Relaxed structures from a DFT study of N on O's site next to Si on Hf's site in HfSiO4 (I41/amd)

They can include metastable forms and reference structures, such as a clean host or a free molecule. Learned potentials proposed many of the starting structures, and made any amorphous part.

A periodic cell (Hf29NO119Si31, charge +1), relaxed in HSE06:
180
Lattice="9.8859 3.2953 8.9375 3.2953 -9.8859 -8.9375 -3.2953 9.8859 -8.9375" pbc="T T T"
O -0.011 1.237 -15.959
Si -0.003 0.023 -14.893
O 1.203 -3.293 -14.477
O 1.206 0.037 -13.811
Hf 3.307 0.015 -13.39
Si 0.008 3.511 -13.381
O 3.298 -2.084 -12.987
O 3.291 2.093 -12.985
O 0.012 2.273 -12.315
O -0.02 4.802 -12.335
Si 3.3 -3.301 -11.919
Hf -0.002 0.04 -11.938
Si 3.294 3.309 -11.917
O 2.083 0.028 -11.516
O 4.523 0.014 -11.514
O -1.923 6.448 -11.476
O 2.079 -3.303 -10.855
O 4.516 -3.301 -10.845
O 2.072 3.337 -10.847
O 4.501 3.3 -10.834
Si 3.28 -6.608 -10.429
Si 3.301 0.018 -10.445
Hf 0.003 3.29 -10.404
Hf 6.588 3.3 -10.433
O 6.607 -1.197 -10.021
O -0.011 1.228 -10.039
O 6.613 1.217 -10.03
O -0.015 5.436 -10.027
O 3.29 -5.39 -9.361
O 3.297 -1.206 -9.391
O 3.293 1.226 -9.367
O 3.29 -7.817 -9.35
O 3.209 5.375 -9.347
Hf 3.289 -3.298 -8.976
Si 6.603 0.015 -8.941
Hf 3.298 3.294 -8.937
Hf 9.864 3.284 -8.931
Si -0.016 6.648 -8.918
O 1.2 -3.257 -8.56
O 5.397 -3.33 -8.515
O 1.211 3.299 -8.525
O 5.371 3.292 -8.519
O 7.792 3.292 -8.521
O 5.376 -6.589 -7.872
O 1.207 0.017 -7.891
O 5.385 0.019 -7.873
O 7.813 0.027 -7.87
O -1.221 6.637 -7.859
O 1.195 6.641 -7.864
Si 6.64 -3.306 -7.465
Hf 3.295 -0.023 -7.478
Hf 3.291 6.58 -7.454
Hf 3.284 -6.578 -7.446
Si 0.006 3.297 -7.437
Si 6.581 3.287 -7.44
O 3.147 -4.503 -7.073
O 3.353 -2.099 -7.144
O 3.296 2.047 -7.024
O 9.873 2.097 -7.026
O 3.293 4.484 -7.009
O 6.792 -4.544 -6.44
O 6.705 -2.077 -6.413
O 0.01 2.083 -6.365
O 6.577 2.076 -6.358
O 0.012 4.514 -6.369
O 6.578 4.5 -6.363
O -0.003 8.679 -6.336
Si 3.446 -3.289 -6.056
Hf 6.598 -6.569 -5.957
Hf 0.003 -0.006 -5.969
Hf 6.564 -0.026 -5.955
Si 3.291 3.251 -5.95
Hf 6.602 6.587 -5.955
Hf -0.009 6.594 -5.934
O 2.068 -0.174 -5.605
O 4.483 -0.227 -5.57
O 4.507 -6.463 -5.536
O 8.656 0.006 -5.537
O 2.085 6.586 -5.548
O 4.517 6.593 -5.541
O 8.677 6.693 -5.517
O 4.767 -3.48 -5.252
O 8.695 -3.289 -4.856
O 2.242 -2.944 -4.915
O 8.675 3.328 -4.87
O 2.109 9.884 -4.875
O 2.094 3.232 -4.849
O 4.487 3.236 -4.847
Hf 6.604 -3.311 -4.521
Si 3.244 -0.5 -4.533
Si 9.871 0.014 -4.466
Hf -0.017 3.278 -4.458
Hf 6.59 3.279 -4.463
Si 3.3 6.6 -4.477
O 6.608 -5.376 -4.066
O 0.033 1.189 -4.051
O 0.011 5.37 -4.055
O 6.597 5.376 -4.059
O 6.612 7.807 -4.065
O 6.535 -1.238 -4.045
O 6.546 1.191 -4.046
N 2.998 -2.165 -3.908
O 9.871 -5.377 -3.393
O 9.869 -1.2 -3.387
O 9.879 1.238 -3.399
O 3.294 5.372 -3.402
O 3.305 7.801 -3.391
O 3.303 0.571 -3.338
Hf 9.84 -3.291 -2.968
Si 0.021 -0.015 -2.963
Si 6.55 -0.024 -2.967
Hf 3.287 3.358 -2.994
Si 6.606 6.593 -2.987
Hf 3.324 9.893 -2.972
Si 3.275 -3.444 -2.593
O 7.649 -3.303 -2.572
O 11.951 -3.312 -2.568
O 1.208 3.274 -2.566
O 5.361 3.274 -2.562
O 7.793 3.303 -2.576
O 5.486 9.879 -2.582
O 5.119 -3.337 -2.543
O 5.359 -0.056 -1.857
O 1.209 -0.036 -1.852
O 7.783 -0.01 -1.906
O 5.387 6.589 -1.924
O 7.816 6.61 -1.904
Si 6.416 -3.311 -1.512
Hf 9.874 0.013 -1.502
Si 6.585 3.284 -1.491
Hf 3.308 6.609 -1.484
Si 6.701 9.853 -1.495
Hf 3.282 0.044 -1.362
O 3.262 -2.125 -1.207
O 9.846 -4.503 -1.083
O 9.863 -2.085 -1.084
O 3.273 2.1 -1.133
O 9.868 2.104 -1.104
O 3.298 4.509 -1.096
O 6.499 -2.101 -0.424
O 6.592 2.066 -0.422
O 6.59 4.501 -0.421
O 6.622 8.663 -0.398
O 6.651 11.082 -0.43
Si 9.866 -3.293 -0.002
Hf 6.601 -0.02 0.003
Si 3.29 3.301 -0.013
Si 9.876 3.305 -0.018
Hf 6.597 6.586 -0.004
O 8.674 -0.026 0.415
O 4.525 6.612 0.358
O 8.686 6.601 0.416
O 2.079 0.004 0.464
O 4.498 -0.003 0.458
O 4.513 3.24 1.04
O 8.658 -3.279 1.078
O 11.082 -3.316 1.075
O 8.669 3.305 1.064
Si 3.292 0.009 1.543
Si 9.899 0.007 1.479
Hf 6.589 3.287 1.486
Hf 6.571 9.885 1.496
O 6.61 -1.224 1.908
O 6.614 1.203 1.904
O 6.593 5.377 1.901
O 6.593 7.803 1.909
O 9.967 -1.187 2.584
O 3.294 1.227 2.597
O 9.864 1.212 2.562
Si 6.612 -0.006 2.982
Si 6.597 6.588 2.983
O 5.388 3.278 3.382
O 7.814 3.294 3.397
O 7.831 -0.009 4.065
O 7.807 6.585 4.061
Hf 9.891 0.002 4.469
Si 6.595 3.296 4.465
O 9.914 2.058 4.906
O 6.605 2.082 5.543
O 8.675 3.297 7.034

A periodic cell (Hf29NO119Si31, net moment 1 μB), relaxed in HSE06:
180
Lattice="9.8859 3.2953 8.9375 3.2953 -9.8859 -8.9375 -3.2953 9.8859 -8.9375" pbc="T T T"
O 0 1.243 -15.959
Si 0.003 0.034 -14.886
O 1.201 -3.284 -14.448
O 1.213 0.041 -13.804
Hf 3.318 0.015 -13.396
Si 0.002 3.531 -13.363
O 3.298 -2.08 -12.971
O 3.297 2.098 -12.991
O 0.003 2.263 -12.321
O 0 4.765 -12.261
Si 3.294 -3.296 -11.897
Hf 0.007 0.06 -11.927
Si 3.293 3.312 -11.916
O 2.101 0.031 -11.512
O 4.544 0.011 -11.508
O -1.801 6.595 -11.435
O 2.072 -3.293 -10.838
O 4.515 -3.299 -10.838
O 2.084 3.318 -10.834
O 4.506 3.303 -10.839
Si 3.268 -6.607 -10.436
Si 3.321 0.015 -10.44
Hf 0.005 3.325 -10.423
Hf 6.591 3.296 -10.433
O 0.007 1.241 -10.032
O 6.633 1.21 -10.029
O 0.001 5.436 -9.982
O 3.286 -7.816 -9.357
O 3.284 -5.388 -9.372
O 3.305 -1.204 -9.377
O 3.307 1.221 -9.359
O 3.204 5.377 -9.345
Hf 3.294 -3.297 -8.941
Si -0.001 0.025 -8.947
Si 6.615 0.002 -8.946
Hf 3.295 3.293 -8.932
Hf 9.884 3.298 -8.928
Si 0 6.575 -8.811
O 1.189 -3.292 -8.54
O 5.399 -3.295 -8.538
O 1.21 3.31 -8.512
O 5.379 3.291 -8.523
O 7.803 3.3 -8.523
O 5.374 -6.612 -7.861
O 1.211 0.021 -7.869
O 5.394 0.007 -7.875
O 7.825 0.018 -7.871
O -1.215 6.569 -7.777
O 1.216 6.564 -7.777
Si 6.615 -3.295 -7.468
Hf 3.298 -0.029 -7.465
Hf 3.29 -6.555 -7.444
Si 0 3.295 -7.431
Si 6.59 3.296 -7.444
Hf 3.305 6.58 -7.425
O 3.294 -4.496 -7.107
O 3.294 -2.083 -7.101
O 3.29 2.055 -7.028
O 9.879 2.104 -7.015
O 3.302 4.487 -7.016
O 6.668 -4.519 -6.411
O 6.666 -2.069 -6.412
O -0.005 2.076 -6.364
O 6.594 2.084 -6.367
O 6.589 4.508 -6.366
O -0.001 4.499 -6.343
O 0 8.672 -6.35
Hf 6.58 -6.577 -5.957
Si 3.294 -3.292 -5.992
Hf 6.585 -0.008 -5.963
Si 3.29 3.262 -5.951
Hf 6.603 6.6 -5.956
Hf 0 6.585 -5.889
O 4.503 -6.459 -5.521
O 2.077 -0.102 -5.536
O 4.506 -0.096 -5.54
O 8.662 0.018 -5.535
O 2.094 6.581 -5.511
O 4.52 6.572 -5.535
O 8.681 6.718 -5.523
O 1.977 -3.305 -5.105
O 4.613 -3.303 -5.106
O 8.654 -3.291 -4.861
O 2.08 3.252 -4.868
O 4.499 3.25 -4.868
O 8.68 3.34 -4.865
O 2.105 9.879 -4.872
Hf 6.519 -3.297 -4.527
Si 3.292 -0.191 -4.464
Hf -0.026 3.278 -4.458
Hf 6.589 3.296 -4.464
Si 3.315 6.567 -4.45
Si 9.866 0.026 -4.45
O 6.574 -5.364 -4.056
O 6.553 -1.22 -4.064
O -0.006 1.195 -4.054
O 6.579 1.208 -4.054
O 6.602 5.382 -4.054
O 6.615 7.81 -4.059
O -0.004 5.373 -4.033
O 9.868 -5.377 -3.392
O 9.852 -1.193 -3.379
O 3.29 1.039 -3.388
O 9.871 1.249 -3.385
O 3.307 5.343 -3.385
O 3.327 7.785 -3.379
N 3.293 -1.554 -3.325
Hf 9.816 -3.288 -2.974
Si 6.571 -0.011 -2.986
Hf 3.284 3.243 -2.988
Si 6.606 6.599 -2.982
Hf 3.365 9.879 -2.976
O 7.619 -3.293 -2.578
O 11.931 -3.307 -2.568
O 1.191 3.264 -2.574
O 5.373 3.278 -2.567
O 7.804 3.314 -2.566
O 5.562 9.889 -2.578
Si 3.295 -3.281 -2.472
O 5.096 -3.294 -2.498
O 1.22 -0.039 -1.908
O 5.354 -0.037 -1.911
O 7.779 -0.005 -1.908
O 5.394 6.591 -1.908
O 7.814 6.61 -1.899
Si 6.415 -3.299 -1.491
Hf 3.288 -0.03 -1.464
Hf 9.871 0.02 -1.491
Si 6.588 3.294 -1.49
Hf 3.307 6.572 -1.49
Si 6.765 9.89 -1.491
O 9.847 -4.504 -1.089
O 9.84 -2.086 -1.085
O 3.281 2.06 -1.096
O 9.887 2.114 -1.091
O 3.287 4.479 -1.086
O 3.342 8.678 -1.088
O 3.295 -2.139 -0.992
O 6.491 -2.092 -0.406
O 6.582 2.076 -0.42
O 6.589 4.508 -0.415
O 6.685 8.68 -0.41
O 6.686 11.098 -0.403
Si 9.864 -3.296 -0.005
Hf 6.581 -0.009 0
Si 3.288 3.272 -0.006
Hf 6.598 6.596 -0.002
O 2.08 -0.008 0.432
O 4.5 -0.011 0.429
O 8.655 0.003 0.38
O 4.523 6.588 0.381
O 8.681 6.61 0.422
O 8.653 -3.314 1.068
O 11.084 -3.302 1.069
O 4.506 3.264 1.062
O 8.668 3.323 1.06
Si 3.292 -0.001 1.511
Si 9.859 -0.001 1.469
Hf 6.585 3.294 1.488
Hf 6.584 9.893 1.512
O 6.609 -1.22 1.912
O 6.601 1.205 1.906
O 6.581 5.384 1.907
O 6.569 7.809 1.912
O 9.805 -1.226 2.525
O 9.809 1.223 2.526
O 3.294 1.215 2.58
Si 6.613 -0.005 2.989
Hf 9.884 3.282 2.973
Si 6.566 6.594 2.989
O 5.375 3.291 3.391
O 7.801 3.298 3.391
O 7.82 -0.004 4.076
O 7.778 6.597 4.067
Hf 9.956 -0.006 4.41
Si 6.588 3.296 4.466
O 9.911 2.067 4.877
O 6.608 2.082 5.545
Si 9.888 3.275 5.956
O 8.679 3.284 7.037

A periodic cell (Hf29NO119Si31, charge -1), relaxed in HSE06:
180
Lattice="9.8859 3.2953 8.9375 3.2953 -9.8859 -8.9375 -3.2953 9.8859 -8.9375" pbc="T T T"
O 0.008 1.228 -15.97
Si 0.004 0.021 -14.894
O 1.203 -3.291 -14.45
O 1.219 0.014 -13.817
Hf 3.32 0.014 -13.406
Si 0.003 3.476 -13.349
O 3.301 -2.078 -12.97
O 3.304 2.09 -12.998
O 0.005 2.157 -12.347
N 0.001 4.663 -12.175
Si 3.295 -3.294 -11.896
Hf 0.01 0.043 -11.933
Si 3.295 3.3 -11.915
O 2.11 0.02 -11.514
O 4.552 0.011 -11.507
O -1.77 6.529 -11.418
O 2.074 -3.296 -10.838
O 4.516 -3.295 -10.837
O 2.111 3.255 -10.81
O 4.519 3.306 -10.849
Si 3.262 -6.596 -10.43
Si 3.328 0.009 -10.44
Hf 0.005 3.272 -10.446
Hf 6.593 3.297 -10.433
O 0.009 1.198 -10.043
O 6.639 1.211 -10.031
O 0.002 5.363 -9.83
O 3.276 -7.805 -9.353
O 3.281 -5.378 -9.364
O 3.307 -1.21 -9.378
O 3.324 1.212 -9.351
O 3.199 5.375 -9.342
Hf 3.294 -3.292 -8.928
Si -0.001 0 -8.946
Si 6.621 0.004 -8.947
Hf 3.291 3.29 -8.931
Si 0.002 6.646 -8.811
O 1.191 -3.3 -8.534
O 5.397 -3.288 -8.534
O 1.218 3.278 -8.501
O 5.383 3.295 -8.527
O 7.807 3.301 -8.529
O 5.373 -6.606 -7.863
O 1.212 0.012 -7.873
O 5.4 0.003 -7.881
O 7.83 0.022 -7.874
O -1.213 6.636 -7.774
O 1.217 6.631 -7.774
Si 6.613 -3.293 -7.463
Hf 3.301 -0.008 -7.455
Si 6.596 3.299 -7.45
Hf 3.292 -6.56 -7.43
Si -0.001 3.293 -7.436
Hf 3.305 6.591 -7.429
O 3.297 -4.488 -7.084
O 3.294 -2.069 -7.092
O 3.299 2.086 -7.031
O 9.874 2.094 -7.025
O 3.299 4.512 -7.025
O 6.654 -4.517 -6.404
O 6.663 -2.066 -6.41
O -0.007 2.086 -6.354
O 6.595 2.087 -6.374
O -0.009 4.514 -6.362
O 6.598 4.513 -6.375
O 0.008 8.682 -6.345
Hf 6.57 -6.583 -5.96
Si 3.296 -3.273 -5.974
Hf 0.01 -0.005 -5.964
Hf 6.577 -0.003 -5.964
Si 3.29 3.295 -5.952
Hf 6.615 6.599 -5.953
Hf 0.002 6.597 -5.893
O 2.086 -0.008 -5.56
O 4.502 -0.008 -5.563
O 4.499 -6.515 -5.536
O 8.662 0.013 -5.538
O 2.095 6.59 -5.51
O 4.524 6.585 -5.535
O 8.686 6.663 -5.539
O 1.983 -3.27 -5.087
O 4.609 -3.267 -5.087
O 8.65 -3.292 -4.859
O 2.073 3.306 -4.881
O 4.507 3.303 -4.881
O 8.678 3.318 -4.878
O 2.112 9.885 -4.873
Hf 6.504 -3.298 -4.518
Si 3.293 -0.037 -4.46
Si 9.866 0.014 -4.454
Hf -0.022 3.287 -4.461
Hf 6.588 3.298 -4.468
Si 3.319 6.587 -4.453
O 6.565 -5.375 -4.055
O 6.55 -1.216 -4.065
O -0.013 1.207 -4.055
O 6.589 1.213 -4.061
O 6.599 5.38 -4.057
O 6.626 7.804 -4.055
O -0.007 5.38 -4.037
O 9.869 -5.374 -3.395
O 3.294 -1.19 -3.352
O 9.854 -1.205 -3.385
O 3.292 1.23 -3.426
O 9.875 1.232 -3.387
O 3.307 5.375 -3.378
O 3.327 7.806 -3.384
Hf 9.812 -3.291 -2.975
Si 6.578 -0.005 -2.99
Hf 3.283 3.276 -2.975
Si 6.605 6.591 -2.978
Hf 3.372 9.887 -2.978
O 7.601 -3.292 -2.579
O 11.925 -3.299 -2.564
O 1.181 3.288 -2.572
O 5.378 3.293 -2.567
O 7.805 3.303 -2.567
O 5.584 9.889 -2.579
O 5.068 -3.358 -2.482
Si 3.296 -3.718 -2.419
O 1.201 0.016 -1.898
O 5.379 0.018 -1.901
O 7.792 -0.013 -1.916
O 7.789 6.549 -1.872
O 5.383 6.601 -1.912
Hf 3.291 -0.061 -1.557
Si 6.395 -3.308 -1.493
Hf 9.872 0.01 -1.491
Si 6.591 3.293 -1.49
Hf 3.307 6.579 -1.487
Si 6.789 9.878 -1.491
O 9.843 -4.503 -1.089
O 3.297 -2.175 -1.082
O 9.836 -2.09 -1.088
O 3.282 2.056 -1.09
O 9.886 2.084 -1.081
O 3.289 4.488 -1.073
O 3.352 8.681 -1.09
O 6.485 -2.091 -0.418
O 6.594 2.078 -0.416
O 6.58 4.5 -0.407
O 6.693 8.675 -0.401
O 6.694 11.096 -0.417
Si 9.863 -3.296 -0.004
Hf 0.012 0.006 -0.001
Hf 6.574 -0.006 -0.008
Si 3.289 3.263 -0.007
Hf 6.603 6.587 0.002
O 2.083 -0.037 0.418
O 4.507 -0.038 0.416
O 8.656 -0.006 0.385
O 4.522 6.588 0.387
O 8.67 6.571 0.435
O 8.652 -3.308 1.066
O 11.083 -3.295 1.065
O 4.505 3.266 1.066
O 8.669 3.318 1.063
Si 3.296 -0.007 1.49
Si 9.86 -0.001 1.473
Hf 6.584 3.294 1.49
Hf 6.588 9.894 1.508
O 6.619 -1.215 1.913
O 6.6 1.209 1.905
O 6.571 5.381 1.914
O 6.572 7.809 1.917
O 9.82 -1.223 2.535
O 9.816 1.227 2.525
O 3.297 1.213 2.561
Si 6.62 0.001 2.988
Si 6.563 6.594 2.993
O 5.373 3.291 3.393
O 7.803 3.302 3.391
O 7.828 0.004 4.075
O 7.776 6.598 4.069
Hf 9.974 -0.003 4.419
Si 6.589 3.298 4.464
O 9.919 2.076 4.875
O 6.611 2.085 5.541
Si 9.887 3.285 5.953
O 8.671 3.282 7.027

A periodic cell (Hf29NO119Si31, charge +1), relaxed in DD-r2SCAN (26.9% exact exchange):
180
Lattice="9.8282 3.2761 8.9057 3.2761 -9.8282 -8.9057 -3.2761 9.8282 -8.9057" pbc="T T T"
O -0.009 1.229 -15.897
Si -0.002 0.021 -14.838
O 1.198 -3.277 -14.42
O 1.202 0.035 -13.764
Hf 3.29 0.01 -13.342
Si 0.008 3.491 -13.329
O 3.28 -2.074 -12.935
O 3.272 2.076 -12.933
O 0.012 2.257 -12.271
O -0.021 4.782 -12.298
Si 3.28 -3.285 -11.874
Hf -0.001 0.041 -11.894
Si 3.275 3.286 -11.872
O 2.07 0.024 -11.47
O 4.5 0.009 -11.467
O -1.903 6.409 -11.429
O 2.065 -3.287 -10.819
O 4.491 -3.287 -10.808
O 2.058 3.316 -10.81
O 4.476 3.276 -10.797
Si 3.26 -6.573 -10.389
Si 3.284 0.013 -10.407
Hf 0.003 3.269 -10.362
Hf 6.55 3.276 -10.394
O 6.57 -1.2 -9.981
O -0.011 1.22 -9.996
O 6.577 1.205 -9.989
O -0.012 5.4 -9.988
O 3.279 -1.204 -9.36
O 3.272 -7.776 -9.318
O 3.271 -5.36 -9.328
O 3.274 1.216 -9.337
O 3.19 5.339 -9.317
Hf 3.27 -3.281 -8.94
Si 6.566 0.008 -8.908
Hf 3.28 3.272 -8.904
Hf 9.808 3.262 -8.897
Si -0.015 6.603 -8.885
O 5.361 -3.319 -8.477
O 1.194 -3.239 -8.525
O 1.205 3.277 -8.488
O 5.339 3.268 -8.484
O 7.75 3.269 -8.485
O 1.202 0.013 -7.865
O 5.342 -6.552 -7.843
O 5.353 0.014 -7.848
O 7.77 0.022 -7.844
O -1.214 6.593 -7.833
O 1.191 6.598 -7.838
Hf 3.276 -0.023 -7.451
Hf 3.265 -6.54 -7.415
Si 6.6 -3.291 -7.437
Si 0.006 3.275 -7.409
Si 6.544 3.264 -7.413
Hf 3.272 6.537 -7.424
O 3.334 -2.084 -7.11
O 3.118 -4.477 -7.035
O 3.277 2.032 -6.999
O 9.817 2.081 -6.996
O 3.274 4.456 -6.979
O 6.749 -4.521 -6.416
O 6.661 -2.067 -6.393
O 0.007 2.066 -6.345
O 6.542 2.059 -6.338
O 0.013 4.486 -6.348
O 6.539 4.473 -6.343
O -0.002 8.623 -6.317
Si 3.417 -3.266 -6.027
Hf 6.558 -6.535 -5.932
Hf 6.528 -0.027 -5.933
Si 3.272 3.228 -5.929
Hf 6.563 6.545 -5.932
Hf -0.008 6.552 -5.911
O 2.055 -0.162 -5.577
O 4.481 -6.426 -5.509
O 4.46 -0.214 -5.54
O 8.605 0.004 -5.513
O 2.072 6.541 -5.522
O 4.493 6.547 -5.516
O 8.625 6.649 -5.49
O 4.731 -3.461 -5.227
O 2.228 -2.906 -4.889
O 8.624 3.308 -4.855
O 2.097 9.82 -4.859
O 8.642 -3.274 -4.841
O 2.078 3.204 -4.837
O 4.464 3.208 -4.835
Hf 6.564 -3.294 -4.502
Si 3.226 -0.466 -4.508
Si 3.282 6.546 -4.457
Si 9.814 0.012 -4.448
Hf -0.018 3.256 -4.44
Hf 6.552 3.257 -4.446
O 6.569 -5.346 -4.045
O 6.499 -1.236 -4.028
O 0.029 1.181 -4.031
O 6.511 1.182 -4.026
O 0.011 5.333 -4.034
O 6.558 5.339 -4.039
O 6.576 7.76 -4.045
N 2.986 -2.127 -3.877
O 9.813 -5.349 -3.382
O 9.81 -1.197 -3.377
O 9.822 1.232 -3.39
O 3.275 5.322 -3.393
O 3.287 7.746 -3.38
O 3.279 0.62 -3.33
Hf 9.78 -3.275 -2.955
Si 0.019 -0.019 -2.951
Si 6.513 -0.028 -2.957
Hf 3.268 3.305 -2.984
Si 6.568 6.551 -2.974
Hf 3.309 9.826 -2.96
Si 3.255 -3.424 -2.581
O 7.607 -3.287 -2.557
O 11.878 -3.294 -2.551
O 1.201 3.248 -2.551
O 7.75 3.281 -2.561
O 5.457 9.817 -2.568
O 5.086 -3.321 -2.529
O 5.329 3.246 -2.549
O 5.321 -0.065 -1.861
O 1.206 -0.042 -1.852
O 7.737 -0.014 -1.9
O 5.355 6.545 -1.919
O 7.774 6.569 -1.9
Si 6.379 -3.295 -1.506
Hf 9.816 0.011 -1.495
Si 6.547 3.259 -1.484
Hf 3.288 6.558 -1.48
Si 6.666 9.792 -1.489
Hf 3.262 0.038 -1.358
O 3.244 -2.116 -1.196
O 9.787 -4.482 -1.072
O 9.805 -2.073 -1.074
O 3.253 2.078 -1.114
O 9.81 2.087 -1.094
O 3.279 4.475 -1.089
O 6.46 -2.09 -0.426
O 6.552 2.047 -0.423
O 6.551 4.471 -0.422
O 6.586 8.608 -0.4
O 6.616 11.016 -0.431
Si 9.808 -3.277 0
Hf 6.562 -0.025 0.005
Si 3.27 3.278 -0.009
Si 9.818 3.282 -0.016
Hf 6.557 6.543 -0.002
O 8.622 -0.03 0.421
O 4.499 6.567 0.362
O 8.633 6.561 0.42
O 2.066 -0.001 0.466
O 4.474 -0.008 0.459
O 4.488 3.219 1.037
O 8.606 -3.262 1.072
O 11.019 -3.3 1.069
O 8.617 3.282 1.059
Si 3.274 0.005 1.538
Si 9.843 0.004 1.475
Hf 6.549 3.264 1.483
Hf 6.535 9.824 1.493
O 6.571 -1.223 1.907
O 6.575 1.192 1.904
O 6.554 5.34 1.9
O 6.553 7.755 1.908
O 9.915 -1.185 2.573
O 3.276 1.217 2.584
O 9.81 1.204 2.551
Si 6.575 -0.011 2.974
Hf 9.829 3.268 2.959
Si 6.557 6.546 2.974
O 5.355 3.255 3.377
O 7.769 3.271 3.391
O 7.791 -0.015 4.047
O 7.762 6.544 4.044
Hf 9.84 0 4.453
Si 6.556 3.271 4.452
O 9.856 2.042 4.893
O 6.568 2.063 5.521
O 8.624 3.274 7.008

A periodic cell (Hf29NO119Si31, net moment 1 μB), relaxed in DD-r2SCAN (26.9% exact exchange):
180
Lattice="9.8282 3.2761 8.9057 3.2761 -9.8282 -8.9057 -3.2761 9.8282 -8.9057" pbc="T T T"
O 0 1.237 -15.898
Si 0.003 0.032 -14.834
O 1.197 -3.267 -14.395
O 1.208 0.041 -13.76
Hf 3.3 0.01 -13.349
Si 0.001 3.522 -13.315
O 3.278 -2.069 -12.922
O 3.276 2.081 -12.941
O 0.003 2.26 -12.279
O 0 4.763 -12.228
Si 3.275 -3.28 -11.857
Hf 0.008 0.06 -11.887
Si 3.273 3.289 -11.874
O 2.087 0.029 -11.468
O 4.519 0.008 -11.464
O -1.793 6.546 -11.396
O 2.059 -3.276 -10.805
O 4.49 -3.284 -10.805
O 2.068 3.299 -10.8
O 4.481 3.279 -10.804
Si 3.248 -6.572 -10.399
Si 3.302 0.011 -10.404
Hf 0.004 3.3 -10.379
Hf 6.552 3.273 -10.397
O 0.007 1.232 -9.993
O 6.594 1.2 -9.989
O 0.001 5.395 -9.945
O 3.266 -7.776 -9.329
O 3.264 -5.358 -9.345
O 3.285 -1.202 -9.349
O 3.287 1.213 -9.331
O 3.187 5.34 -9.317
Hf 3.275 -3.28 -8.911
Si -0.001 0.021 -8.916
Si 6.576 -0.003 -8.915
Hf 3.277 3.271 -8.9
Hf 9.827 3.275 -8.898
Si 0 6.534 -8.786
O 1.184 -3.276 -8.506
O 5.365 -3.281 -8.504
O 1.204 3.286 -8.478
O 5.346 3.268 -8.489
O 7.759 3.278 -8.489
O 5.361 0.004 -7.852
O 5.341 -6.579 -7.837
O 1.206 0.018 -7.846
O 7.781 0.015 -7.847
O -1.209 6.527 -7.758
O 1.21 6.522 -7.758
Hf 3.271 -6.519 -7.418
Si 6.576 -3.28 -7.442
Hf 3.279 -0.031 -7.439
Si 0 3.272 -7.403
Si 6.553 3.274 -7.419
Hf 3.284 6.538 -7.4
O 3.274 -4.473 -7.081
O 3.275 -2.072 -7.073
O 3.271 2.038 -7
O 9.822 2.088 -6.987
O 3.282 4.459 -6.988
O 6.631 -4.499 -6.393
O 6.627 -2.059 -6.394
O -0.006 2.058 -6.345
O 6.557 2.067 -6.349
O -0.001 4.471 -6.325
O 6.551 4.481 -6.348
O 0 8.615 -6.332
Si 3.275 -3.276 -5.973
Hf 6.542 -6.543 -5.936
Hf 6.546 -0.011 -5.943
Si 3.27 3.239 -5.93
Hf 0 6.543 -5.872
Hf 6.564 6.558 -5.935
O 4.478 -6.415 -5.495
O 2.064 -0.104 -5.514
O 4.481 -0.098 -5.517
O 8.61 0.016 -5.513
O 2.079 6.538 -5.489
O 4.495 6.528 -5.512
O 8.628 6.684 -5.497
O 1.964 -3.293 -5.093
O 4.587 -3.291 -5.094
O 2.065 3.228 -4.856
O 4.474 3.226 -4.856
O 8.628 3.321 -4.852
O 2.091 9.817 -4.86
O 8.602 -3.274 -4.849
Hf 6.484 -3.282 -4.51
Si 3.273 -0.195 -4.449
Si 9.809 0.024 -4.435
Hf -0.026 3.255 -4.442
Hf 6.55 3.273 -4.449
Si 3.295 6.523 -4.435
O 6.539 -5.335 -4.037
O 6.515 -1.219 -4.046
O -0.007 1.186 -4.037
O 6.542 1.199 -4.037
O -0.004 5.337 -4.016
O 6.565 5.345 -4.036
O 6.573 7.762 -4.04
O 9.81 -5.347 -3.384
O 9.795 -1.189 -3.372
O 3.271 1.029 -3.38
O 9.814 1.243 -3.379
O 3.287 5.304 -3.378
O 3.307 7.736 -3.372
N 3.274 -1.562 -3.328
Hf 9.757 -3.271 -2.964
Si 6.534 -0.014 -2.976
Hf 3.264 3.214 -2.978
Si 6.567 6.556 -2.972
Hf 3.347 9.817 -2.965
O 7.581 -3.276 -2.565
O 11.859 -3.291 -2.555
O 1.185 3.241 -2.562
O 5.34 3.254 -2.555
O 7.761 3.292 -2.553
O 5.522 9.828 -2.565
Si 3.276 -3.291 -2.482
O 5.068 -3.285 -2.491
O 1.215 -0.043 -1.906
O 5.322 -0.042 -1.909
O 7.737 -0.008 -1.906
O 5.361 6.547 -1.906
O 7.771 6.572 -1.897
Si 6.38 -3.284 -1.489
Hf 3.269 -0.041 -1.461
Hf 9.814 0.018 -1.486
Si 6.55 3.271 -1.486
Hf 3.287 6.528 -1.485
Si 6.724 9.827 -1.488
O 9.79 -4.483 -1.081
O 9.784 -2.075 -1.077
O 3.262 2.039 -1.088
O 9.83 2.098 -1.085
O 3.267 4.449 -1.079
O 3.322 8.62 -1.08
O 3.275 -2.133 -0.994
O 6.453 -2.082 -0.412
O 6.545 2.058 -0.424
O 6.551 4.48 -0.419
O 6.644 8.624 -0.414
O 6.647 11.031 -0.409
Si 9.807 -3.28 -0.005
Hf 6.543 -0.013 -0.001
Si 3.268 3.246 -0.007
Hf 6.558 6.554 -0.002
O 2.067 -0.014 0.433
O 4.476 -0.017 0.43
O 8.603 0.001 0.382
O 4.497 6.545 0.383
O 8.629 6.567 0.425
O 8.601 -3.299 1.059
O 11.021 -3.286 1.062
O 4.481 3.24 1.053
O 8.615 3.3 1.051
Si 3.273 -0.006 1.504
Si 9.801 -0.004 1.463
Hf 6.547 3.271 1.482
Hf 6.546 9.833 1.505
O 6.571 -1.219 1.907
O 6.562 1.196 1.902
O 6.541 5.347 1.903
O 6.53 7.762 1.908
O 9.746 -1.224 2.511
O 9.752 1.214 2.513
O 3.275 1.205 2.565
Si 6.575 -0.009 2.977
Hf 9.827 3.259 2.962
Si 6.528 6.553 2.977
O 5.341 3.268 3.382
O 7.757 3.275 3.382
O 7.734 6.555 4.047
O 7.776 -0.008 4.056
Hf 9.895 -0.01 4.396
Si 6.549 3.273 4.45
O 9.854 2.049 4.864
O 6.569 2.064 5.52
Si 9.83 3.252 5.934
O 8.626 3.261 7.007
